We ran WC on WGe$_{2}$ (space group I4/mmm, No. 139) (-0.75% [100] uniaxial strain) and found that its density of states within about 0.2 eV of the Fermi level is 0.285 states/eV per atom and its mean Fermi velocity is 4.539 10⁵ m/s. When VPdGeSi (space group Pmn21) is calculated with optB86b-vdW, the density of states within about 0.2 eV of the Fermi level is 0.792 states/eV per atom. We ran HISS on Zr$_{2}$VC$_{3}$ (space group I4/mmm, No. 139) (fixed Zr$_{2}$TiC$_{3}$ cell) and found that its density of states within about 0.2 eV of the Fermi level is 0.277 states/eV per atom. When ordered Hf$_{0.75}$Ti$_{0.25}$Ir (space group Imm2, No. 44) (biaxially strained by -0.5% in the (100) plane) is calculated with SCAN, the density of states within about 0.2 eV of the Fermi level is 0.584 states/eV per atom. We ran HISS on CuPdAs (space group P4/nmm, No. 129) (fixed RhPdAs cell) and found that its density of states within about 0.2 eV of the Fermi level is 0.347 states/eV per atom. When Pt7Ni2 (space group P-31m) is calculated with BEEF-vdW, the density of states within about 0.2 eV of the Fermi level is 1.578 states/eV per atom, the spin polarisation near the Fermi level is -47.70 % and the largest spin moment on one atom is 0.939 μB. We ran DFT (LDA) on TaRuIrCu (space group Pmmm) and found that its density of states within about 0.2 eV of the Fermi level is 0.903 states/eV per atom and its mean Fermi velocity is 2.799 10⁵ m/s. When NiAs-type ScTe (+2% [1$\bar{1}$00] uniaxial strain) is calculated with HISS, the density of states within about 0.2 eV of the Fermi level is 0.440 states/eV per atom, the energy relative to the unstrained cell is 2.141 meV/atom and the uniaxial stress, positive in tension is 1.384 GPa. We ran DFT-HSE06 on Ti2PdSb3 (space group P-4m2) (on the lattice of Hf2PdSb3) and found that its density of states within about 0.2 eV of the Fermi level is 0.486 states/eV per atom. When NbRuIrCo (space group Pmmm, No. 47) is calculated with DFT-HSE06, the density of states within about 0.2 eV of the Fermi level is 0.426 states/eV per atom and the mean Fermi velocity is 6.657 10⁵ m/s. We ran rMS-RPBEl on TaNi$_{5}$ (space group F$\bar{4}$3m, No. 216) and found that its density of states within about 0.2 eV of the Fermi level is 0.705 states/eV per atom. When Pd$_{2}$HfGe$_{2}$ (space group I4/mmm, No. 139) is calculated with WC, the density of states within about 0.2 eV of the Fermi level is 0.523 states/eV per atom. We ran rev-vdW-DF2 on Ti$_{2}$Rh$_{2}$Co$_{3}$Ni (space group Fmmm, No. 69) (+1.2% [001] uniaxial strain) and found that its density of states within about 0.2 eV of the Fermi level is 1.149 states/eV per atom. We ran DFT-PBEsol on ordered Sn$_{0.5}$Ge$_{0.5}$ (space group Imm2, No. 44) and found that its density of states within about 0.2 eV of the Fermi level is 0.049 states/eV per atom. When Y$_{2}$PtCuAl$_{4}$ (space group Amm2, No. 38) (fixed Sc$_{2}$PtCuAl$_{4}$ cell) is calculated with DFT (LDA), the density of states within about 0.2 eV of the Fermi level is 0.280 states/eV per atom. We ran r2SCAN+D3(BJ)-ATM on NaReCl$_{6}$ (space group R$\bar{3}$, No. 148) and found that its density of states within about 0.2 eV of the Fermi level is 0.485 states/eV per atom, its spin polarisation near the Fermi level is 100 % and its largest spin moment on one atom is 1.409 μB. When Zn7Sb (space group P-6m2) is calculated with r2SCAN+SOC (remark: doubtful), the density of states within about 0.2 eV of the Fermi level is 0.375 states/eV per atom. We ran DFT-PBEsol on CuPO$_{2}$ (space group I$\bar{4}$2d, No. 122) and found that its density of states within about 0.2 eV of the Fermi level is 0.375 states/eV per atom. When HfCuZn$_{4}$ (space group P6/mmm, No. 191) is calculated with DFT-HSE06, the density of states within about 0.2 eV of the Fermi level is 0.329 states/eV per atom. We ran SCAN on HfAlC$_{2}$ (space group P4/mmm, No. 123) and found that its density of states within about 0.2 eV of the Fermi level is 0.576 states/eV per atom and its mean Fermi velocity is 4.643 10⁵ m/s. We ran DFT-PBEsol on LaPdCo$_{4}$ (space group Cmmm, No. 65) and found that its density of states within about 0.2 eV of the Fermi level is 1.241 states/eV per atom, its spin polarisation near the Fermi level is -70.63 % and its largest spin moment on one atom is 1.569 μB. We ran rMS-RPBEl on PdPt$_{5}$Ag$_{2}$ (space group Immm, No. 71) (uniaxially strained by +1.6% along [001], zero transverse strain) and found that its density of states within about 0.2 eV of the Fermi level is 0.944 states/eV per atom, its energy relative to the unstrained cell is 3.454 meV/atom and its uniaxial stress, positive in tension is 4.371 GPa. When Sc$_{2}$Si (space group P$\bar{6}$2m, No. 189) is calculated with optB86b-vdW, the density of states within about 0.2 eV of the Fermi level is 1.330 states/eV per atom. When KReCl6 (space group R-3) is calculated with DFT-r2SCAN, the density of states within about 0.2 eV of the Fermi level is 0.507 states/eV per atom, the spin polarisation near the Fermi level is 100 % and the largest spin moment on one atom is 1.415 μB. When AuSn$_{2}$ (space group Pnnm, No. 58) is calculated with r2SCAN-L, the density of states within about 0.2 eV of the Fermi level is 0.328 states/eV per atom. When PtCu$_{2}$Ga (space group P4/mmm, No. 123) is calculated with BLYP, the density of states within about 0.2 eV of the Fermi level is 0.421 states/eV per atom and the mean Fermi velocity is 6.575 10⁵ m/s. We ran HISS on Mg$_{4}$Pt$_{2}$GaSi (space group P$\bar{6}$m2, No. 187) and found that its density of states within about 0.2 eV of the Fermi level is 0.129 states/eV per atom. We ran SG4 on Au$_{2}$PdInSb (space group P3m1, No. 156) and found that its density of states within about 0.2 eV of the Fermi level is 0.394 states/eV per atom. We ran DFT (LDA) on Al$_{5}$N$_{4}$Sb (space group I$\bar{4}$m2, No. 119) and found that its density of states within about 0.2 eV of the Fermi level is 0.233 states/eV per atom. When SnCSi (space group Imm2, No. 44) (biaxially strained by -1.2% in the (001) plane) is calculated with DFT-PBEsol, the density of states within about 0.2 eV of the Fermi level is 0.212 states/eV per atom, the energy relative to the unstrained cell is 2.633 meV/atom and the mean in-plane stress, positive in tension is -1.757 GPa. We ran DFT-PBEsol on V$_{2}$In (space group I4/mmm, No. 139) and found that its density of states within about 0.2 eV of the Fermi level is 0.710 states/eV per atom, its mean Fermi velocity is 3.443 10⁵ m/s, its shear modulus (Hill average) is 90.83 GPa, its Young's modulus (Hill average) is 226.0 GPa, its elastic constant C11 is 248.2 GPa and its elastic constant C12 is 119.2 GPa. When Nb$_{4}$AlC$_{2}$As (space group P$\bar{6}$m2, No. 187) is calculated with BEEF-vdW, the density of states within about 0.2 eV of the Fermi level is 0.393 states/eV per atom.